DFT results

WRe2N [P-6m2] by r2SCAN -> total magnetic moment per atom 0.00 μB/atom
MgSb2 [Immm] by r²SCAN+rVV10 -> total magnetic moment per atom 0.00 μB/atom